Computed values

Cd2GeP4 (Pnma, no. 62), neutral phosphorus vacancy, site 4c at 0.1 0.25 0.96, P-rich / r2SCAN meta-GGA / unrelaxed E_form 2.39 eV / total moment difference (final − initial) 1 μB